Calculated properties

| Compound | Space group | System | Theory | Remark | Substitution energy [eV] |
|---|---|---|---|---|---|
| Li3AlGa2O6 (lithium aluminum gallium oxide) | C2/m | nickel incorporated on the lithium sublattice (site 2 of 2), substitution level 1/12 | hybrid DFT (HSE06) | doubtful: it includes the strain energy of another functional's geometry | 3.47 |